{"formula": "interstitial O at the Σ3 (111)[1-10] symmetric tilt grain boundary in CsCl-type RhAl", "case": "most stable interstitial site, one solute atom per 0.61 nm²", "xc": "r²SCAN", "remark": "not checked against measurements", "E_segr vs interstitial solute in bulk RhAl (<0 = bound) [eV]": -1.27}
{"formula": "reaction BCl2(NH2)(g) + e⁻ → BCl(NH2)⁻(g) + Cl(g)", "xc": "CCSD(T)//ωB97X-D3(BJ)", "remark": "not checked against measurements", "thermochemical threshold at 0 K [eV]": 4.42}
{"formula": "amorphous Ga-Zn oxide (Ga:Zn = 1:2)", "case": "Zn atom (bonded to 4 O; 3.40 Å from the defect) at an O vacancy holding two H (charge +2; as one H on metal and a hydroxyl; the missing O was bonded to 1 Ga and 3 Zn; nearest metals Ga at 1.9 Å, Zn at 1.9 Å, Zn at 2.1 Å, Zn at 2.8 Å and Zn at 3.3 Å)", "xc": "r²SCAN", "remark": "not checked against measurements; a learned potential made the glass; without the cell's charged background, about 0.2 eV higher per unit of positive charge; with the core hole its sign may differ", "initial-state Zn 1s core-level shift (CLS) from the mean Zn binding energy in the defect-free film [eV]": -0.20, "initial-state ΔBE(Zn 1s) vs. the same atom without the defect [eV]": -0.10}
{"formula": "monoclinic HfO2(010) between Mo(110) electrodes with 5.6 more O per nm²", "case": "Mo atom (bonded to 2 O at 2.16 to 2.47 Å and 9 Mo at 2.60 to 3.17 Å; in the electrode's outer plane) in a stack", "xc": "LAK ΔSCF on r²SCAN geometries", "remark": "atoms' shifts narrowly missed their lab check; one small model of the interface", "binding energy of the molybdenum 3d5/2 core level from the Fermi energy, calibrated using one experimental line [eV]": 228.12, "EB(Mo 3d) − mean EB(Mo 3d, electrode interior) [eV]": -0.07}